With r2SCAN+rVV10, we obtain for a surface Mo atom (bonded to 10 Mo, and to O of the adsorbate; 0.1 Å above the adsorbate-free surface's top heavy atom; one of 2 alike) beside intact adsorbed iPrOH on pristine molybdenum (110) substrate (coverage 0.89 per nm²) a shortest Mo–Mo bond length of 2.67 Å, a maximum bond distance r_max(Mo–Mo) of 3.18 Å and a Mo(surface)-O(adsorbate) bond distance of 2.38 Å.